Simulation summary

Pd<sub>4</sub>La<sub>2</sub>SrGe<sub>4</sub> in Immm | r²SCAN | hyperbolic spectral bandwidth Δ(ħω): 0.00 eV | interband ε<sub>2</sub> averaged over 800–2500 nm: 33
Rh<sub>4</sub>La<sub>3</sub>Si<sub>4</sub> in Immm | r²SCAN | hyperbolic spectral bandwidth Δ(ħω): 0.00 eV | interband ε<sub>2</sub> averaged over 800–2500 nm: 41
Zn<sub>5</sub>Mg<sub>7</sub>Ba in Imm2 | r²SCAN | hyperbolic spectral bandwidth Δ(ħω): 0.00 eV | interband ε<sub>2</sub> averaged over 800–2500 nm: 69
Al<sub>5</sub>Au<sub>4</sub>Ca<sub>2</sub> in Fmmm | r²SCAN | hyperbolic spectral bandwidth Δ(ħω): 0.00 eV | interband ε<sub>2</sub> averaged over 800–2500 nm: 39
Cu<sub>2</sub>Ni<sub>7</sub>Y<sub>3</sub> in R-3m | r²SCAN | hyperbolic spectral bandwidth Δ(ħω): 0.00 eV | interband ε<sub>2</sub> averaged over 800–2500 nm: 56
In<sub>6</sub>CuCa in P4/mmm | r²SCAN | hyperbolic spectral bandwidth Δ(ħω): 0.00 eV | interband ε<sub>2</sub> averaged over 800–2500 nm: 50
AuLi<sub>2</sub> in Pnma | r²SCAN | hyperbolic spectral bandwidth Δ(ħω): 0.00 eV | interband ε<sub>2</sub> averaged over 800–2500 nm: 33
MgGa4Al4 in I4/mmm | r²SCAN | hyperbolic spectral bandwidth Δ(ħω): 0.00 eV | interband ε<sub>2</sub> averaged over 800–2500 nm: 90
Mg2ZnAl in Pmmm | r²SCAN | hyperbolic spectral bandwidth Δ(ħω): 0.00 eV | interband ε<sub>2</sub> averaged over 800–2500 nm: 47
SrNiRuGa2 in I-4m2 | r²SCAN | hyperbolic spectral bandwidth Δ(ħω): 0.00 eV | interband ε<sub>2</sub> averaged over 800–2500 nm: 37
FeB-type NiY | r²SCAN | hyperbolic spectral bandwidth Δ(ħω): 0.00 eV | interband ε<sub>2</sub> averaged over 800–2500 nm: 39
ZnCuTe<sub>2</sub> in I-42d | r2SCAN+rVV10 | hyperbolic spectral bandwidth Δ(ħω): 0.00 eV | interband ε<sub>2</sub> averaged over 800–2500 nm: 11